{"compound": "BiInSe3", "space_group": "Cmc21", "method": "r2SCAN+rVV10", "D_calc [g cm⁻³]": 6.19, "signed distance to the hull of all other phases (positive above) [meV atom⁻¹]": 17, "cohesive energy Ec [eV/atom]": 3.20}